Simulation summary

Task: estimate the HSE result for Sr4Y3F17 (space group P1).
Answer: calculated E_g^dir 8.76 eV and calculated electronic band gap E_g with SOC included 8.76 eV

Q: What does HSE give for Ba2HfSe4 (space group I4/mmm, no. 139)?
A: The calculated E_g^dir is 1.35 eV, the calculated electronic band gap E_g with SOC included is 1.13 eV and the calculated minimum vertical band gap in the presence of SOC is 1.16 eV.

Task: estimate the HSE result for C6H9N3S3 (space group P6_3/m, no. 176).
Answer: calculated E_g^dir 4.00 eV and calculated electronic band gap E_g with SOC included 4.00 eV

Task: estimate the HSE result for KMn2SnBr8 (space group P-3).
Answer: calculated E_g^dir 1.41 eV and calculated electronic band gap E_g with SOC included 0.58 eV

Task: estimate the HSE result for Ra2MgNpO6 (space group Fm-3m).
Answer: calculated E_g^dir 4.01 eV

Task: estimate the HSE result for Li2CaSiSe4 (space group I-42m, no. 121).
Answer: calculated E_g^dir 2.74 eV and calculated electronic band gap E_g with SOC included 2.72 eV

Q: What does HSE give for Na5LiNi2(CO3)2(PO4)2 (space group Pm, no. 6)?
A: The calculated E_g^dir is 5.37 eV.

Q: What does HSE give for Ra4PbF10 (space group R-3m, no. 166)?
A: The calculated E_g^dir is 6.40 eV, the calculated electronic band gap E_g with SOC included is 5.88 eV and the calculated minimum vertical band gap in the presence of SOC is 5.92 eV.

Q: What does HSE give for Na6MnCl8 (space group Fm-3m, no. 225)?
A: The calculated E_g^dir is 5.44 eV.

Q: What does r²SCAN give for Ag2Mg3Cl8 (space group C2/m, no. 12)?
A: The calculated E_g^dir is 3.69 eV.

Task: estimate the r2SCAN+rVV10 result for TlPu2Br6 (space group P-31m, no. 162).
Answer: calculated E_g^dir 0.29 eV and calculated electronic band gap E_g with SOC included 0.27 eV

Task: estimate the HSE result for C15H14O7 (space group P21).
Answer: calculated E_g^dir 4.44 eV and calculated electronic band gap E_g with SOC included 4.44 eV

Q: What does r2SCAN+U give for Na2Co(PO4)F (space group P63/m)?
A: The calculated E_g^dir is 3.72 eV.

Q: What does r2SCAN+rVV10 give for CaMgTe2 (space group Pmmn, no. 59)?
A: The calculated E_g^dir is 2.15 eV and the calculated electronic band gap E_g with SOC included is 1.83 eV.

Task: estimate the HSE result for BaSr2(BO3)2 (space group C2/m, no. 12).
Answer: calculated E_g^dir 4.68 eV and calculated electronic band gap E_g with SOC included 4.69 eV

Q: What does HSE give for Rb2CeAg2Te4 (space group C2/m)?
A: The calculated E_g^dir is 1.01 eV, the calculated electronic band gap E_g with SOC included is 0.61 eV and the calculated minimum vertical band gap in the presence of SOC is 0.86 eV.

Q: What does r2SCAN+rVV10 give for Tl8TeI3Cl3 (space group R-3m, no. 166)?
A: The calculated E_g^dir is 1.51 eV and the calculated electronic band gap E_g with SOC included is 1.27 eV.

Q: What does HSE give for Al2Si2O5(OH)4 (space group Cc, no. 9)?
A: The calculated E_g^dir is 7.28 eV and the calculated electronic band gap E_g with SOC included is 7.17 eV.

Task: estimate the HSE result for RbLi6NpO6 (space group R-3m).
Answer: calculated E_g^dir 3.23 eV

Task: estimate the r2SCAN+rVV10 result for C14H8Cl2O2 (space group P2/c, no. 13).
Answer: calculated E_g^dir 2.34 eV

Q: What does HSE give for Mn2SiF8 (space group C2/m)?
A: The calculated E_g^dir is 6.19 eV.

Task: estimate the HSE result for Rb8CmO6 (space group P-1, no. 2).
Answer: calculated E_g^dir 1.77 eV and calculated electronic band gap E_g with SOC included 1.59 eV

Task: estimate the HSE result for K2InPuO6 (space group Fm-3m, no. 225).
Answer: calculated E_g^dir 2.77 eV

Q: What does HSE give for Mg3Fe2O7 (space group Cmc2_1, no. 36)?
A: The calculated E_g^dir is 1.50 eV.

Task: estimate the r2SCAN+U result for Ba3MnMo2O9 (space group C2).
Answer: calculated E_g^dir 0.59 eV

Q: What does HSE give for Cs2RbVBr6 (space group Fm-3m)?
A: The calculated E_g^dir is 2.92 eV.

Task: estimate the r2SCAN+rVV10 result for FeTe (space group Cmme, no. 67).
Answer: calculated E_g^dir 0.48 eV and calculated electronic band gap E_g with SOC included 0.47 eV

Q: What does HSE give for MgGa2SnAs4 (space group I-42m, no. 121)?
A: The calculated E_g^dir is 1.17 eV, the calculated electronic band gap E_g with SOC included is 1.05 eV and the calculated minimum vertical band gap in the presence of SOC is 1.05 eV.

Q: What does HSE give for Cs4Bi2O5 (space group Cm, no. 8)?
A: The calculated E_g^dir is 3.93 eV, the calculated electronic band gap E_g with SOC included is 3.85 eV and the calculated minimum vertical band gap in the presence of SOC is 3.88 eV.

Task: estimate the HSE result for CsTlInCl3 (space group C2/m, no. 12).
Answer: calculated E_g^dir 2.38 eV, calculated electronic band gap E_g with SOC included 2.04 eV and calculated minimum vertical band gap in the presence of SOC 2.31 eV

Q: What does HSE give for K3ZnCl5 (space group I4/mcm, no. 140)?
A: The calculated E_g^dir is 5.85 eV and the calculated electronic band gap E_g with SOC included is 5.69 eV.

Q: What does HSE give for Ba2PaO3N (space group Immm)?
A: The calculated E_g^dir is 2.94 eV, the calculated electronic band gap E_g with SOC included is 2.75 eV and the calculated minimum vertical band gap in the presence of SOC is 2.75 eV.